Simulation summary

Task: estimate the r2SCAN+U result for the vanadium oxide V12O29 (#12).
Answer: formation energy -2.29 eV/atom

Q: What does r²SCAN give for the copper palladium sulfide CuPdS2 (#131)?
A: The volume is 18.1 Å³/atom.